According to HSE06 (partly with r²SCAN force constants) + T-matrix and Boltzmann transport, Mn on In's site in bixbyite In2O3 (space group Ia-3) (C2-symmetric In site, charge +2, 2 unpaired electrons, no free-carrier scattering) (remark: the same calculation in r2SCAN missed its lab check on dopants that give free carriers; the defect's scattering is probably a little low; leaves out scattering by the defect's spin or reorientation) has a lattice thermal conductivity (LTC) with 1 × 10^17 defects/cm^3 at T = 300 K of 12.8 W m⁻¹ K⁻¹, a 300 K lattice thermal conductivity at a defect density of 1E18 cm-3 of 12.7 W m⁻¹ K⁻¹, a phonon thermal conductivity at 300 K and a defect density of 1 × 10¹⁹ cm⁻³ of 12.4 W m⁻¹ K⁻¹, a κ_ph (T = 300 K, N_def = 1 × 10²⁰ cm⁻³) of 10.3 W m⁻¹ K⁻¹ and a lattice thermal conductivity (LTC) with 1 × 10^21 defects/cm^3 at T = 300 K of 5.96 W m⁻¹ K⁻¹.
According to HSE06 (partly with r²SCAN force constants) + T-matrix and Boltzmann transport, the point defect Ba_Zn in wurtzite OZn (neutral, 1e20 defects/cm³, averaged over directions) (remark: the same calculation in r2SCAN missed its lab check; may not be converged in the phonon mesh) has a κ_L (300 K, defect mass perturbation only) of 41.3 W m⁻¹ K⁻¹ and a κ_L (300 K, defect IFC perturbation only) of 31.7 W m⁻¹ K⁻¹.
According to PBEsol (partly with r²SCAN force constants) + T-matrix and Boltzmann transport, the point defect Crᵢ in cubic BN (neutral, 1e20 defects/cm³) (remark: the same calculation in r2SCAN missed its lab check; may not be converged in the phonon mesh; from a small supercell, whose images affect the defect strongly; rough, as a distortion around the defect is nearly unstable) has a lattice thermal conductivity κ_L at 300 K for a boundary mean free path of 20 nm of 47.2 W m⁻¹ K⁻¹, a lattice thermal conductivity κ_L at 300 K for a boundary mean free path of 100 nm of 90.9 W m⁻¹ K⁻¹ and a lattice thermal conductivity κ_L at 300 K for a boundary mean free path of 1000 nm of 126 W m⁻¹ K⁻¹.
According to PBEsol (partly with r²SCAN force constants) + T-matrix and Boltzmann transport, the point defect Co_Sn in cassiterite (O₂Sn) (neutral, 1 unpaired electron, 1e20 defects/cm³, averaged over directions) (remark: the same calculation in r2SCAN missed its lab check; leaves out scattering by the defect's spin or reorientation; sensitive to a small gap between the defect's levels) has a lattice thermal conductivity κ_L at 300 K for a boundary mean free path of 20 nm of 9.44 W m⁻¹ K⁻¹, a lattice thermal conductivity κ_L at 300 K for a boundary mean free path of 100 nm of 16.8 W m⁻¹ K⁻¹ and a lattice thermal conductivity κ_L at 300 K for a boundary mean free path of 1000 nm of 25.6 W m⁻¹ K⁻¹.
At the PBEsol (partly with r²SCAN force constants) + T-matrix and Boltzmann transport level, interstitial Pt in 3C-SiC (space group F-43m) (charge +2, no free-carrier scattering, 1e20 defects/cm³) (remark: the same calculation in r2SCAN missed its lab check on dopants that give free carriers; the defect's scattering is probably a little low; may not be converged in the phonon mesh; from a small supercell, whose images affect the defect strongly) shows a lattice thermal conductivity κ_L at 300 K with the defect modeled as a massless force-constant perturbation of 216 W m⁻¹ K⁻¹.
According to r²SCAN + T-matrix and Boltzmann transport, the point defect As_O in wurtzite BeO (neutral, 1 unpaired electron, 1e20 defects/cm³, averaged over directions) (remark: this method missed its lab check; leaves out scattering by the defect's spin or reorientation) has a lattice thermal conductivity κ_L at 300 K for a boundary mean free path of 20 nm of 37.1 W m⁻¹ K⁻¹, a lattice thermal conductivity κ_L at 300 K for a boundary mean free path of 100 nm of 67.7 W m⁻¹ K⁻¹ and a lattice thermal conductivity κ_L at 300 K for a boundary mean free path of 1000 nm of 93.4 W m⁻¹ K⁻¹.
At the HSE06 (partly with r²SCAN force constants) + T-matrix and Boltzmann transport level, the point defect Cr_Ge in zinc-blende Ge₀.₅Si₀.₅ (ordered model, charge -1, 3 unpaired electrons, no free-carrier scattering, 1e20 defects/cm³) (remark: the same calculation in r2SCAN missed its lab check on dopants that give free carriers; leaves out scattering by the defect's spin or reorientation; rough, as its electronic state depends on the k-points; the real, disordered material conducts heat much less well; rough, as an atom is too loosely held to be harmonic) shows a κ_L (300 K, defect mass perturbation only) of 118 W m⁻¹ K⁻¹ and a κ_L (300 K, defect IFC perturbation only) of 23.7 W m⁻¹ K⁻¹.
At the PBEsol (partly with r²SCAN force constants) + T-matrix and Boltzmann transport level, W on Ga's site in β-Ga2O3 (space group C2/m) (octahedral Ga site, charge +2, 1 unpaired electron, no free-carrier scattering, 1e20 defects/cm³, averaged over directions) (remark: the same calculation in r2SCAN missed its lab check on dopants that give free carriers; leaves out scattering by the defect's spin or reorientation) shows a κ_L (300 K, defect mass perturbation only) of 14.4 W m⁻¹ K⁻¹.
According to PBEsol (partly with r²SCAN force constants) + T-matrix and Boltzmann transport, La on B's site in zinc-blende BP (space group F-43m) (charge +1, 1 unpaired electron, La relaxed off the site, no free-carrier scattering, 1e20 defects/cm³) (remark: the same calculation in r2SCAN missed its lab check on dopants that give free carriers; leaves out scattering by the defect's spin or reorientation; rough, as its electronic state depends on the k-points; sensitive to a small gap between the defect's levels) has a lattice thermal conductivity κ_L at 300 K for a boundary mean free path of 20 nm of 23.1 W m⁻¹ K⁻¹, a lattice thermal conductivity κ_L at 300 K for a boundary mean free path of 100 nm of 44.5 W m⁻¹ K⁻¹ and a lattice thermal conductivity κ_L at 300 K for a boundary mean free path of 1000 nm of 62.3 W m⁻¹ K⁻¹.
According to PBEsol (partly with r²SCAN force constants) + T-matrix and Boltzmann transport, the point defect Sb_Te in zinc-blende TeZn (charge -1, no free-carrier scattering, 1e20 defects/cm³) (remark: the same calculation in r2SCAN missed its lab check on dopants that give free carriers; the defect's scattering is probably a little low; the change in the bonds probably reaches beyond the atoms calculated) has a κ_L (300 K, defect IFC perturbation only) of 20.3 W m⁻¹ K⁻¹.
According to PBEsol (partly with r²SCAN force constants) + T-matrix and Boltzmann transport, the point defect Ca_In in GaInO₄Zn (space group R3m, #160) (ordered model, charge -1, no free-carrier scattering, 1e20 defects/cm³) (remark: the same calculation in r2SCAN missed its lab check on dopants that give free carriers; the defect's scattering is probably a little low; the real, disordered material conducts heat much less well) has a κ_L ∥ c at 300 K of 15.9 W m⁻¹ K⁻¹.
According to HSE06 (partly with r²SCAN force constants) + T-matrix and Boltzmann transport, Mo on C's site in C (space group Fd-3m) (charge +2, Mo relaxed off the site, no free-carrier scattering, 1e20 defects/cm³) (remark: the same calculation in r2SCAN missed its lab check on dopants that give free carriers; from a small supercell, whose images affect the defect strongly) has a κ_L (300 K, defect mass perturbation only) of 600 W m⁻¹ K⁻¹ and a κ_L (300 K, defect IFC perturbation only) of 812 W m⁻¹ K⁻¹.
According to PBEsol (partly with r²SCAN force constants) + T-matrix and Boltzmann transport, the point defect Coᵢ in corundum (Al₂O₃) (charge +1, 2 unpaired electrons, no free-carrier scattering, 1e20 defects/cm³, averaged over directions) (remark: the same calculation in r2SCAN missed its lab check on dopants that give free carriers; the defect's scattering is probably a little low; leaves out scattering by the defect's spin or reorientation) has a lattice thermal conductivity κ_L at 300 K with the defect modeled as a massless force-constant perturbation of 30.4 W m⁻¹ K⁻¹.
According to HSE06 (partly with r²SCAN force constants) + T-matrix and Boltzmann transport, the point defect Ti_Al in wurtzite AlN (space group P6₃mc, #186) (charge -1, 2 unpaired electrons, no free-carrier scattering, 1e20 defects/cm³, averaged over directions) (remark: the same calculation in r2SCAN missed its lab check on dopants that give free carriers; the defect's scattering is probably a little low; leaves out scattering by the defect's spin or reorientation) has a κ_L (300 K, defect IFC perturbation only) of 180 W m⁻¹ K⁻¹.
At the PBEsol (partly with r²SCAN force constants) + T-matrix and Boltzmann transport level, a vacancy on Zn's site in zinc-blende ZnSe (space group F-43m) (charge -2, no free-carrier scattering) (remark: the same calculation in r2SCAN missed its lab check on dopants that give free carriers; the defect's scattering is probably a little low; a lower structure may have been missed; this charge state may not be the stable one) shows a lattice thermal conductivity (LTC) with 1 × 10^17 defects/cm^3 at T = 300 K of 18.1 W m⁻¹ K⁻¹, a 300 K lattice thermal conductivity at a defect density of 1E18 cm-3 of 17.9 W m⁻¹ K⁻¹, a phonon thermal conductivity at 300 K and a defect density of 1 × 10¹⁹ cm⁻³ of 16.5 W m⁻¹ K⁻¹, a κ_ph (T = 300 K, N_def = 1 × 10²⁰ cm⁻³) of 10.9 W m⁻¹ K⁻¹ and a lattice thermal conductivity (LTC) with 1 × 10^21 defects/cm^3 at T = 300 K of 4.53 W m⁻¹ K⁻¹.
At the HSE06 (partly with r²SCAN force constants) + T-matrix and Boltzmann transport level, the point defect As_O in monoclinic HfO₂ (threefold O site, charge +5, As relaxed off the site, like an interstitial beside a vacancy, no free-carrier scattering, averaged over directions) (remark: the same calculation in r2SCAN missed its lab check on dopants that give free carriers; the defect's scattering is probably a little low; the host's anharmonic force constants fit less well than usual) shows a lattice thermal conductivity (LTC) with 1 × 10^17 defects/cm^3 at T = 300 K of 13.0 W m⁻¹ K⁻¹, a 300 K lattice thermal conductivity at a defect density of 1E18 cm-3 of 13.0 W m⁻¹ K⁻¹, a phonon thermal conductivity at 300 K and a defect density of 1 × 10¹⁹ cm⁻³ of 12.1 W m⁻¹ K⁻¹, a κ_ph (T = 300 K, N_def = 1 × 10²⁰ cm⁻³) of 8.50 W m⁻¹ K⁻¹ and a lattice thermal conductivity (LTC) with 1 × 10^21 defects/cm^3 at T = 300 K of 3.88 W m⁻¹ K⁻¹.
According to r²SCAN + T-matrix and Boltzmann transport, interstitial Na in MgO (space group Fm-3m) (charge +1, no free-carrier scattering, 1e20 defects/cm³) (remark: this method missed its lab check on dopants that give free carriers; the defect's scattering is probably a little low; may not be converged in the phonon mesh) has a lattice thermal conductivity κ_L at 300 K for a boundary mean free path of 20 nm of 14.5 W m⁻¹ K⁻¹, a lattice thermal conductivity κ_L at 300 K for a boundary mean free path of 100 nm of 21.4 W m⁻¹ K⁻¹ and a lattice thermal conductivity κ_L at 300 K for a boundary mean free path of 1000 nm of 27.4 W m⁻¹ K⁻¹.
According to PBEsol (partly with r²SCAN force constants) + T-matrix and Boltzmann transport, the point defect Cu_Ga in wurtzite GaN (space group P6₃mc, #186) (neutral, 2 unpaired electrons, 1e20 defects/cm³, averaged over directions) (remark: the same calculation in r2SCAN missed its lab check; leaves out scattering by the defect's spin or reorientation; rough, as its electronic state depends on the k-points; sensitive to a small gap between the defect's levels) has a κ_L (300 K, defect mass perturbation only) of 221 W m⁻¹ K⁻¹ and a κ_L (300 K, defect IFC perturbation only) of 71.6 W m⁻¹ K⁻¹.
At the PBEsol (partly with r²SCAN force constants) + T-matrix and Boltzmann transport level, the point defect As_N in β-N₄Si₃ (space group P6₃/m, #176) (6h N site, charge -2, As relaxed off the site, no free-carrier scattering, averaged over directions) (remark: the same calculation in r2SCAN missed its lab check on dopants that give free carriers; the defect's scattering is probably a little low; may not be converged in the phonon mesh; this method makes the pure crystal's conductivity far too high) shows a lattice thermal conductivity (LTC) with 1 × 10^17 defects/cm^3 at T = 300 K of 162 W m⁻¹ K⁻¹, a 300 K lattice thermal conductivity at a defect density of 1E18 cm-3 of 156 W m⁻¹ K⁻¹, a phonon thermal conductivity at 300 K and a defect density of 1 × 10¹⁹ cm⁻³ of 118 W m⁻¹ K⁻¹ and a κ_ph (T = 300 K, N_def = 1 × 10²⁰ cm⁻³) of 51.8 W m⁻¹ K⁻¹.
According to PBEsol (partly with r²SCAN force constants) + T-matrix and Boltzmann transport, the point defect Nb_Ge in Ge-I (charge +1, Nb relaxed off the site, like an interstitial beside a vacancy, no free-carrier scattering) (remark: the same calculation in r2SCAN missed its lab check on dopants that give free carriers; rough, as it's largely extrapolated to long waves; rough, as its electronic state depends on the k-points; the host's gap nearly or wholly closes in this functional; rough, as an atom is too loosely held to be harmonic; the force constants are rough; sensitive to a small gap between the defect's levels) has a lattice thermal conductivity (LTC) with 1 × 10^21 defects/cm^3 at T = 300 K of 6.25 W m⁻¹ K⁻¹.
According to PBEsol (partly with r²SCAN force constants) + T-matrix and Boltzmann transport, the point defect S_Sb in zinc-blende GaSb (charge +1, no free-carrier scattering, 1e20 defects/cm³) (remark: the same calculation in r2SCAN missed its lab check on dopants that give free carriers; the defect's scattering is probably a little low; the host's gap nearly or wholly closes in this functional) has a κ_L (300 K, defect IFC perturbation only) of 24.2 W m⁻¹ K⁻¹.
According to r²SCAN + T-matrix and Boltzmann transport, the point defect K_In in zinc-blende InP (space group F-43m, #216) (charge -2, K relaxed off the site, no free-carrier scattering, 1e20 defects/cm³) (remark: this method missed its lab check on dopants that give free carriers; the defect's scattering is probably a little low) has a κ_L (300 K, defect IFC perturbation only) of 15.7 W m⁻¹ K⁻¹.
At the r²SCAN + T-matrix and Boltzmann transport level, the point defect Ta_Al in cubic AlP (charge +2, no free-carrier scattering, 1e20 defects/cm³) (remark: this method missed its lab check on dopants that give free carriers; the defect's scattering is probably a little low) shows a κ_L (300 K, defect IFC perturbation only) of 63.6 W m⁻¹ K⁻¹.
At the PBEsol (partly with r²SCAN force constants) + T-matrix and Boltzmann transport level, the point defect Taᵢ in c-Si (charge +2, 3 unpaired electrons, no free-carrier scattering, 1e20 defects/cm³) (remark: the same calculation in r2SCAN missed its lab check on dopants that give free carriers; leaves out scattering by the defect's spin or reorientation) shows a lattice thermal conductivity κ_L at 300 K with the defect modeled as a massless force-constant perturbation of 92.1 W m⁻¹ K⁻¹.